Calculated properties

With DFT-r2SCAN, we obtain for GaZn2CuPd2 (Pmc21, orthorhombic) a bulk modulus of 151 GPa.
With r2SCAN+rVV10, we obtain for Li2MgBi (Fm-3m) a bulk modulus of 33 GPa.
Calculations on HgMg2Te3 (I-4m2, tetragonal) with DFT-r2SCAN yield a bulk modulus of 38 GPa.
With DFT-PBEsol, we obtain for Ti3La4O12 (R-3, rhombohedral) a bulk modulus of 165 GPa.
Calculations on HfP2O7 (hafnium diphosphate) (P-1, triclinic) with DFT-r2SCAN yield a bulk modulus of 46 GPa.
With DFT (LDA), we obtain for La2InH (P4/nmm) a bulk modulus of 52 GPa.
With DFT-r2SCAN, we obtain for Ta4Na3KSi8O28 (P1, triclinic) a bulk modulus of 41 GPa.
Calculations on Mg2GeS4 (Cmcm, orthorhombic) with DFT-r2SCAN yield a bulk modulus of 29 GPa.
Calculations on HfCs2Ge2O6 (R-3m, rhombohedral) with r2SCAN+rVV10 yield a bulk modulus of 118 GPa.
With DFT-PBEsol, we obtain for Al6ZnCo12MnZr6 (R-3, rhombohedral) a bulk modulus of 167 GPa.
Calculations on TiCuGdLaO6 (P1, triclinic) with r2SCAN+U yield a bulk modulus of 146 GPa.
With DFT-r2SCAN, we obtain for Ga2GeO5 (Pbcm) a bulk modulus of 92 GPa.
Calculations on V4Mo (R-3m) with DFT-r2SCAN yield a bulk modulus of 175 GPa.
Calculations on Mn2CoKO6 (Cmcm, orthorhombic) with r2SCAN+U yield a bulk modulus of 71 GPa.
Calculations on CH3NH3Na2InSi(BF4)2F6 (P1, triclinic) with DFT-r2SCAN yield a bulk modulus of 9 GPa.
Calculations on CaBi6S4 (R-3m) with DFT-r2SCAN yield a bulk modulus of 27 GPa.
With r2SCAN+U, we obtain for CuDyO3 (Pnma, orthorhombic) a bulk modulus of 191 GPa.
With DFT-r2SCAN, we obtain for SnTi16Pb14BaO48 (P4mm, tetragonal) a bulk modulus of 72 GPa.
Calculations on AuCo4Cu3O8 (P-6m2, hexagonal) with r2SCAN+U yield a bulk modulus of 205 GPa.
With DFT-PBEsol, we obtain for Ga5Be2Ti8Hf12Sb9 (P-62m, hexagonal) a bulk modulus of 131 GPa.
With r2SCAN+rVV10, we obtain for SnCa4Te5 (R-3m, rhombohedral) a bulk modulus of 42 GPa.
Calculations on ThZr6Ni7In3PbBi3 (R3) with r2SCAN+rVV10 yield a bulk modulus of 121 GPa.
Calculations on InZnHgAgSeS3 (Pc, monoclinic) with DFT-r2SCAN yield a bulk modulus of 60 GPa.
Calculations on TiScN2 (I41/amd, tetragonal) with DFT-r2SCAN yield a bulk modulus of 252 GPa.
With DFT-r2SCAN, we obtain for Ta3Ti2Ca4N9 (P2/m, monoclinic) a bulk modulus of 215 GPa.
Calculations on Ra3LaB3O9 (R-3, rhombohedral) with DFT-r2SCAN yield a bulk modulus of 65 GPa.
Calculations on SrCsH3 (Pm-3m, cubic) with r2SCAN+rVV10 yield a bulk modulus of 22 GPa.
Calculations on Ca2VO4 (Pbam) with r2SCAN+U yield a bulk modulus of 144 GPa.
With DFT-r2SCAN, we obtain for TiRu2Be (Fm-3m) a bulk modulus of 221 GPa.
Calculations on Cs2GeICl3 (Pnma, orthorhombic) with r2SCAN+rVV10 yield a bulk modulus of 14 GPa.
With DFT-r2SCAN, we obtain for SnMg2N (P63/mmc, hexagonal) a bulk modulus of 73 GPa.
With r2SCAN+rVV10, we obtain for MgIrBi (F-43m) a bulk modulus of 94 GPa.